At the HSE level, In2Se2Te [R3m] shows a computed band gap of 0.3 eV.